Simulation summary

Compound & Symmetry & Method & Reflectivity at 450 nm [%] & Reflectivity at 550 nm [%] & Reflectivity at 633 nm [%] & Reflectivity at 650 nm [%] \\
\hline
Ca$_2$Cu$_4$InSn$_3$ & P$\bar{4}$m2 & r²SCAN & 43 & 53 & 60 & 59 \\
Ti$_3$PtC & R$\bar{3}$c & r²SCAN & 48 & 47 & 42 & 42 \\
RhPt$_8$ & I4/mmm & r²SCAN & 70 & 75 & 76 & 76 \\
YNi$_2$Si$_2$ & I4/mmm & r²SCAN & 38 & 38 & 48 & 50 \\
TiAuZn & P$\bar{6}$m2 & r²SCAN & 53 & 57 & 58 & 58 \\
Lu$_3$Ni$_6$Si$_2$ & Im$\bar{3}$m & r²SCAN & 52 & 65 & 69 & 69 \\
Mg$_2$AgAl$_3$ & P6$_3$/mmc & r²SCAN & 77 & 76 & 77 & 77 \\
HfNiIrGa & I-4m2 & r²SCAN & 49 & 60 & 57 & 56 \\
Au$_4$ZnIn$_2$Sn$_3$ & P3m1 & r²SCAN & 75 & 76 & 76 & 75 \\
Y3RhPd2 & P4/mmm & r²SCAN & 35 & 46 & 56 & 58 \\
YScPt & P$\bar{6}$2m & r²SCAN & 37 & 42 & 46 & 47 \\
Y$_2$InAs & R$\bar{3}$m & r2SCAN+rVV10 & 40 & 42 & 41 & 40 \\
La$_8$Si$_5$Sb & I$\bar{4}$ & r²SCAN & 44 & 43 & 43 & 43 \\
Y$_2$MnGa$_6$ & Fm$\bar{3}$m & r²SCAN & 53 & 52 & 56 & 55 \\
Ba$_2$Pd$_4$PtBi$_3$ & P$\bar{4}$m2 & r2SCAN+rVV10 & 33 & 49 & 51 & 49 \\
ScMoAl & Imma & r²SCAN & 53 & 56 & 58 & 58 \\